Calculated properties

At the r2SCAN level, a neutral nickel vacancy (V_Ni) in intermetallic NiAl₄ (space group I4/mmm, No. 139) (45-atom cell) (remark: doubtful) shows a density of states within about 0.4 eV of the Fermi level of 0.363 states/eV per atom.
At the BEEF-vdW level, the (112̄0) surface of Y₃PS₂ (space group P3̄m1, No. 164) (7.8 Å film) shows a density of states within about 0.2 eV of the Fermi level of 0.548 states/eV per atom.
At the LDA level, intermetallic CaNi₃CuAg (space group Amm2, No. 38) shows a density of states within about 0.4 eV of the Fermi level of 1.091 states/eV per atom.
At the LDA level, RuRh2Pt (space group I4/mmm) shows a density of states within about 0.4 eV of the Fermi level of 1.197 states/eV per atom.